Computed values

compound  space group  case  functional  remark  result
La2AgSi2  P4/mbm  neutral Ag-on-Si antisite, 30-atom cell  r2SCAN  -  electronic DOS in a window of about ±0.4 eV centered on the Fermi energy 0.575 states/eV per atom
Mg2Ir3Zn3  Amm2  neutral N interstitial, 24-atom cell  BLYP  -  electronic DOS in a window of about ±0.4 eV centered on the Fermi energy 0.493 states/eV per atom
orthorhombic GaTi3O  Cmcm, orthorhombic  Mo_Ti center (site 2 of 2), 1 in 18  HSE12  -  electronic DOS in a window of about ±0.4 eV centered on the Fermi energy 0.381 states/eV per atom
triclinic La6As3TeSe2  P-1, triclinic  S_Se center, 1 in 6  r2SCAN+D4  -  electronic DOS in a window of about ±0.4 eV centered on the Fermi energy 0.407 states/eV per atom
hexagonal Nb2CN  P-6m2, hexagonal  As_N center (site 2 of 2), 1 in 12  r2SCAN+D3(BJ)-ATM  -  electronic DOS in a window of about ±0.4 eV centered on the Fermi energy 0.483 states/eV per atom
tetragonal Au5Ba2Ge3  P-4m2, tetragonal  Ar_i^{×} center, 30-atom cell  vdW-DF2  -  electronic DOS in a window of about ±0.4 eV centered on the Fermi energy 0.330 states/eV per atom
GaMo2C MAX phase  -  Mg_Ga center, 1 in 8  HSE03  -  electronic DOS in a window of about ±0.4 eV centered on the Fermi energy 0.454 states/eV per atom
orthorhombic Al3Zn4AgY2  C222, orthorhombic  -  HSE12s  doubtful  electronic DOS in a window of about ±0.4 eV centered on the Fermi energy 0.321 states/eV per atom
orthorhombic InPd2  Pnma, orthorhombic  Ni_Pd center (site 1 of 2), 1 in 16  PBEsol  -  electronic DOS in a window of about ±0.4 eV centered on the Fermi energy 0.427 states/eV per atom
orthorhombic IrMgP  Pnma, orthorhombic  H_i^{×} center, 24-atom cell  vdW-DF-cx  -  electronic DOS in a window of about ±0.4 eV centered on the Fermi energy 0.342 states/eV per atom
tetragonal CuAg3  P4/nmm, tetragonal  Au_Ag center (site 3 of 3), 1 in 24  optPBE-vdW  -  electronic DOS in a window of about ±0.4 eV centered on the Fermi energy 0.291 states/eV per atom
trigonal CoRu5Mo  P3m1, trigonal  Cu_Ru center (site 4 of 10), 3.33% Cu  HSE06  -  electronic DOS in a window of about ±0.4 eV centered on the Fermi energy 0.682 states/eV per atom; largest on-site spin moment 2.273 Bohr magnetons
trigonal ordered PtS0.8Se1.2  P3m1, trigonal  Nb_Pt center (site 4 of 5), 5% Nb  rVV10  -  electronic DOS in a window of about ±0.4 eV centered on the Fermi energy 0.268 states/eV per atom
cubic HfGe  Fm-3m, cubic  O_i^{×} center, 32-atom cell  r2SCAN  -  electronic DOS in a window of about ±0.4 eV centered on the Fermi energy 0.226 states/eV per atom
triclinic Pd13Si2  P-1, triclinic  -  PBEsol  -  electronic DOS in a window of about ±0.4 eV centered on the Fermi energy 0.865 states/eV per atom
tetragonal Ga8PtY2  P4/mmm, tetragonal  V_Pt^{×} center, 44-atom cell  PBEsol  -  electronic DOS in a window of about ±0.4 eV centered on the Fermi energy 0.362 states/eV per atom
orthorhombic Ni4PtPdB2  Amm2, orthorhombic  -  HSE12+SOC  doubtful: it relaxed to a cell whose proportions differ from the given one's by over 8%  electronic DOS in a window of about ±0.4 eV centered on the Fermi energy 0.292 states/eV per atom; excess enthalpy over a mechanical mixture of Cmcm PtNi2B and Cmcm PdNi2B -2.647 meV/atom
cubic TaHfK2O6  Fm-3m, cubic  Y_K center, 1 in 8  AM05  -  electronic DOS in a window of about ±0.4 eV centered on the Fermi energy 0.359 states/eV per atom
monoclinic ordered NbAs0.25P0.75  Cm, monoclinic  Ge_As center (site 2 of 2), 1 in 4  HISS  -  electronic DOS in a window of about ±0.4 eV centered on the Fermi energy 0.174 states/eV per atom
hexagonal Bi2TiZr6  P-62m, hexagonal  Hf_Zr center (14-fold site), 5.56% Hf  AM05  -  electronic DOS in a window of about ±0.4 eV centered on the Fermi energy 0.828 states/eV per atom
hexagonal PtTi6Ge2  P-62m, hexagonal  -  HSE12s  -  electronic DOS in a window of about ±0.4 eV centered on the Fermi energy 0.724 states/eV per atom
tetragonal SbVO4  I4_1md, tetragonal  -  PBEsol  doubtful: the moment doesn't fit the electron count, so bands are partly filled on this k-mesh  electronic DOS in a window of about ±0.4 eV centered on the Fermi energy 0.314 states/eV per atom; spin polarization P close to the Fermi level 72.63 %; largest on-site spin moment 1.476 Bohr magnetons
hexagonal Al2Ag3Sc  P6_3/mmc, hexagonal  Hf_Sc center, 1 in 6  PBEsol  -  electronic DOS in a window of about ±0.4 eV centered on the Fermi energy 0.429 states/eV per atom
orthorhombic GaInCuTe4  P222, orthorhombic  -  PBEsol  -  electronic DOS in a window of about ±0.4 eV centered on the Fermi energy 0.527 states/eV per atom; excess enthalpy over a mechanical mixture of P-42m CuGa2Te4 and P-42m CuIn2Te4 5.015 meV/atom
Pd3CuO  Pm-3m  -  r2SCAN-L  -  electronic DOS in a window of about ±0.4 eV centered on the Fermi energy 0.539 states/eV per atom
hexagonal MoBaO3  P6_3/mmc, hexagonal  Sc_Mo center, 1 in 8  HSE06  -  electronic DOS in a window of about ±0.4 eV centered on the Fermi energy 0.292 states/eV per atom
rhombohedral PdCo3Ti4  R-3m, rhombohedral  V_Pd^{×} center, 32-atom cell  r2SCAN  doubtful  electronic DOS in a window of about ±0.4 eV centered on the Fermi energy 0.810 states/eV per atom; spin polarization P close to the Fermi level 18.71 %; total spin moment per cell 7.927 Bohr magnetons; largest on-site spin moment 1.606 Bohr magnetons
V4GaC3  P63/mmc  B substituting for C (site 1 of 2), 5.56% B  HSE06  -  electronic DOS in a window of about ±0.4 eV centered on the Fermi energy 0.284 states/eV per atom
tetragonal PdPt3Ba2Ge4  P-4m2, tetragonal  V_Ge^{×} center (site 3 of 3), 30-atom cell  rMS-RPBEl  -  electronic DOS in a window of about ±0.4 eV centered on the Fermi energy 0.466 states/eV per atom
tetragonal Al3Fe4Ge  P4/mmm, tetragonal  Pb_Al center (site 2 of 2), 1 in 12  PBEsol  -  electronic DOS in a window of about ±0.4 eV centered on the Fermi energy 1.008 states/eV per atom; spin polarization P close to the Fermi level -36.35 %; largest on-site spin moment 0.685 Bohr magnetons
hexagonal Sn3Y10As3  P-62m, hexagonal  As_Sn^{×} center, 32-atom cell  r2SCAN  -  electronic DOS in a window of about ±0.4 eV centered on the Fermi energy 0.672 states/eV per atom
TaNb7As2P6  Cm  -  HISS  -  electronic DOS in a window of about ±0.4 eV centered on the Fermi energy 0.145 states/eV per atom